Simulation summary

formula	symmetry	theory	remark	result
Mg2InSbN4	Pc	G0W0 with spin-orbit coupling	-	calculated band gap Eg 2.6 eV
NiBe3	I4/mmm, #139	DFT-r2SCAN	-	atomic volume 8 Å³ per atom
ZrZn	Pm-3m	DFT-r2SCAN	-	magnetic moment per atom 0.0 μB per atom
Ba2YTi3O8	P4/mmm, #123	DFT-r2SCAN	the magnetic order is undecided	largest atomic magnetic moment 0.07 μB; saturation magnetization 0.02 T; abs(P(EF)) 4 %